First-principles data

Q: What does HSE06 with spin-orbit coupling give for sulvanite Cu₃NbTe₄?
A: The share of the conduction edge's spins on one axis in HSE06 is 50 %, the spin splitting at the conduction edge in HSE06 is 0.000 meV, the band gap with spin-orbit coupling in HSE06 is 1.46 eV, the spin splitting at the valence edge in HSE06 is 0.000 meV, the split-off energy of the valence edge in HSE06 is 0.361 eV and the linear coefficient of the conduction edge's spin splitting in HSE06 is 0.19 eV Å.

Task: estimate the HSE06 with spin-orbit coupling result for RbPSe3 [P3121].
Answer: share of the conduction edge's spins on one axis in HSE06 100 %, spin splitting at the conduction edge in HSE06 0.000 meV, band gap with spin-orbit coupling in HSE06 1.90 eV, share of the valence edge's spins on one axis in HSE06 100 %, spin splitting at the valence edge in HSE06 16 meV and linear coefficient of the valence edge's spin splitting in HSE06 0.06 eV Å

Q: What does HSE06 with spin-orbit coupling give for Cu3NbSe2S2 [Cmm2]?
A: The share of the conduction edge's spins on one axis in HSE06 is 83 %, the spin splitting at the conduction edge in HSE06 is 0.000 meV, the band gap with spin-orbit coupling in HSE06 is 2.29 eV, the share of the valence edge's spins on one axis in HSE06 is 94 %, the spin splitting at the valence edge in HSE06 is 3 meV and the linear coefficient of the valence edge's spin splitting in HSE06 is 0.13 eV Å.